Simulation summary

crystal; symmetry; theory; computed band gap [eV]
ScFe3Rh4; Im-3m; r2SCAN; 0.00